DFT results

Crystal & Symmetry & Case & Functional & Largest on-site spin moment [μB] \\
\hline
Fe2Ge3 & P-4c2 & on the lattice of Ru2Ge3 & TASK & 2.767 \\
FeMnO₆P₂ & R3 & - & DFT (PBEsol) & 4.225 \\